Simulation summary

| formula | symmetry | system | theory | remark | result |
|---|---|---|---|---|---|
| monoclinic ScInS3 | P2_1/m, no. 11 | - | DFT-PBEsol | doubtful: it relaxed to a cell whose proportions differ from the given one's by over 8% | lowest optical phonon at the zone centre (negative if imaginary) 23.78 cm⁻¹; mean electronic relative permittivity 7.639; long-wavelength refractive index (mean over directions) 2.764 |
| wurtzite CdO | - | [1-100] axis strained uniaxially by -1% | SOGGA | - | lowest optical phonon at the zone centre (negative if imaginary) 52.91 cm⁻¹ |
| rhombohedral NiCoGe2Si2 | R3m, no. 160 | - | DFT-PBEsol | - | lowest optical phonon at the zone centre (negative if imaginary) 89.70 cm⁻¹; resistivity from phonons at 300 K (in the basal plane) 9.571 μΩ cm; resistivity from phonons at 300 K (along c) 10.20 μΩ cm; electron-phonon coupling constant λ 0.248; electrons' mean free path at 300 K 16.43 nm |
| B5N4P | I-4 | - | DFT-r2SCAN | - | lowest optical phonon at the zone centre (negative if imaginary) 513.4 cm⁻¹; mean lattice thermal conductivity at 300 K 178.7 W/(m K); lattice thermal conductivity across the c axis at 300 K 174.5 W/(m K); lattice thermal conductivity along the c axis at 300 K 187.0 W/(m K); mean lattice thermal conductivity at 300 K with a single isotope of each element 206.5 W/(m K) |
| Mg3CdO2S2 | C2 | - | DFT-r2SCAN | - | lowest optical phonon at the zone centre (negative if imaginary) 98.00 cm⁻¹; mean electronic relative permittivity 4.087; long-wavelength refractive index (mean over directions) 2.022 |
| AlYSn2 | I4/mmm | - | HISS | - | lowest optical phonon at the zone centre (negative if imaginary) 56.75 cm⁻¹ |
| trigonal Zr4V2CN5 | P3m1, no. 156 | - | DFT-PBEsol | - | lowest optical phonon at the zone centre (negative if imaginary) 68.26 cm⁻¹ |
| cubic In2MnHgF6 | Fm-3m, no. 225 | - | DFT-HSE06 | - | lowest optical phonon at the zone centre (negative if imaginary) -85.33 cm⁻¹ |
| orthorhombic Y2PtCu | Amm2, no. 38 | - | PET-OMAD-S (machine-learned potential) | - | lowest optical phonon at the zone centre (negative if imaginary) 103.0 cm⁻¹ |
| tetragonal MoO2 | - | shear strain of +2.4% between the [110] and [001] directions | DFT-r2SCAN | - | lowest optical phonon at the zone centre (negative if imaginary) 160.0 cm⁻¹ |
| hcp Al | P6_3/mmc, no. 194 | - | DFT-r2SCAN | - | lowest optical phonon at the zone centre (negative if imaginary) 162.7 cm⁻¹ |
| trigonal BaCa2Br6 | P-31m, no. 162 | [0001] axis strained uniaxially by -1.2% | DFT-PBEsol | - | lowest optical phonon at the zone centre (negative if imaginary) 17.16 cm⁻¹ |
| tetragonal Rh2AuGe | P4/mmm, no. 123 | - | DFT-PBEsol | - | lowest optical phonon at the zone centre (negative if imaginary) 13.36 cm⁻¹ |
| B2 CoFe | Pm-3m, no. 221 | biaxially strained by -2% in the (111) plane | DFT-HSE06 | - | lowest optical phonon at the zone centre (negative if imaginary) 272.0 cm⁻¹ |
| tetragonal BeZnSe2 | I-42d, no. 122 | - | DFT-r2SCAN | - | lowest optical phonon at the zone centre (negative if imaginary) 90.43 cm⁻¹; mean lattice thermal conductivity at 300 K 16.95 W/(m K); lattice thermal conductivity across the c axis at 300 K 17.00 W/(m K); lattice thermal conductivity along the c axis at 300 K 16.84 W/(m K); mean lattice thermal conductivity at 300 K with a single isotope of each element 18.15 W/(m K) |
| MnFe2 | Cmcm | - | MEAM (force field) | - | lowest optical phonon at the zone centre (negative if imaginary) 85.42 cm⁻¹ |